Simulation summary

Within transition-state theory on rev-vdW-DF2//r2SCAN+rVV10 (no better than guessing on published processes), the initial uptake of AlCl3 after the inhibitor (dimethylamino)trimethylsilane (100 Pa; a layer with a one-molecule gap in each cell wherever it stays) on pristine Cu(111) compared to a-SiO2 with a surface OH density of 4.1 per nm² (precursor at 10 Pa) (remark: this method missed its lab check on sticking probabilities; first steps on ideal surfaces, not a film's selectivity; one patch of a glass that a learned potential made; the limits are for a further step that takes 1 s or no time; the reference surface relaxed to a lower form; the slab has a lower form; this approach missed its lab check on selectivity; uptake on Cu(111) may be too high; uptake on SiO2 may be too high) is found to have a lower limit of log_10[R_uptake(Cu(111))/R_uptake(SiO2)] at 150 °C of -3.7, a lower limit of log_10[R_uptake(Cu(111))/R_uptake(SiO2)] at 250 °C of -6.0, an upper end of the range of log10(rate on Cu(111) / rate on SiO2) for uptake at 150 °C of 0.0 and an upper end of the range of log10(rate on Cu(111) / rate on SiO2) for uptake at 250 °C of 0.0.